## AuBi (Cmcm)
DFT-r2SCAN results
hyperbolic bandwidth: 0.00 eV
average imaginary part of the interband relative permittivity (800–2500 nm): 35

## AsGe3Sc8Te4 (#166)
DFT-r2SCAN results
Sc 3d electron count per atom (filled states): 1.8
Sc 3d-band center vs. E_F (occupied states): -2.50 eV
Ge 4s electron count per atom (filled states): 1.5
Ge 4s-band center vs. E_F (occupied states): -8.46 eV
Ge 4p electron count per atom (filled states): 3.5
Ge 4p-band center vs. E_F (occupied states): -1.99 eV

## La3PtRh8 (#166)
DFT-r2SCAN results
real permittivity ε′ at 633 nm: -11
ε_2 at 633 nm: 28

## As3Cd2Ge2P (#5)
DFT-HSE06 results
computed E_g^dir: 0.82 eV
computed E_g^SOC: 0.79 eV

## CrCs2O12Pu3 (#12)
r²SCAN+U results
mean Bader basin volume V_Bader of Cs: 38.2 Å³
mean Bader basin volume V_Bader of Cr: 7.5 Å³
mean Bader basin volume V_Bader of Pu: 13.9 Å³
mean Bader basin volume V_Bader of O: 15.2 Å³

## tetragonal yttrium oxide fluoride (#129)
DFT-r2SCAN results
rate of change of the band gap with pressure: -8.1 meV/GPa
computed bandgap volume deformation potential α_V: 0.74 eV
computed change in the smallest direct energy gap per unit volumetric strain: 0.66 eV
bulk modulus: 91.7 GPa

## YBrCl2 (C2/m)
r²SCAN with spin–orbit coupling results
valence-band spin-splitting energy: 0.00 meV
spin-splitting parameter α of the valence band: 0.00 eV Å
conduction band spin-splitting energy: 0.00 meV
CB spin-splitting coefficient α: 0.00 eV Å

## AgCu2Zn8 (#12)
DFT-r2SCAN results
mean Bader basin volume V_Bader of Cu: 13.1 Å³
mean Bader basin volume V_Bader of Ag: 17.6 Å³
mean Bader basin volume V_Bader of Zn: 13.3 Å³

## In2Sn2Y (#63)
DFT-r2SCAN results
Y 4d electron count per atom (filled states): 2.3
Y 4d-band center vs. E_F (occupied states): -2.32 eV
In 5s electron count per atom (filled states): 1.2
In 5s-band center vs. E_F (occupied states): -4.89 eV
In 5p electron count per atom (filled states): 1.8
In 5p-band center vs. E_F (occupied states): -3.50 eV

## cubic potassium hexahydridosilicate (#225)
DFT-r2SCAN results
electron density-of-states effective mass: 0.45 m₀
conduction-band effective DOS at 300 K: 7.6e+18 per cm³
spacing of the two lowest CBs: 4.03 eV
effective hole mass: 1.3 m₀
valence-band density-of-states effective mass: 2.7 m₀
effective DOS N_v (T = 300 K): 1.1e+20 per cm³

## LaRbSiTe4 (#11)
r²SCAN+rVV10 results
volume: 36.6 Å3/atom

## Ag8CuIn2 (#12)
DFT-r2SCAN results
ΔE_f: 0.01 eV/atom